1. magnesium difluoride (No. 227): r2SCAN+rVV10 total magnetic moment per atom 0.00 μB per atom
2. Y2C2Te (No. 63): r2SCAN+rVV10 total magnetic moment per atom 0.00 μB per atom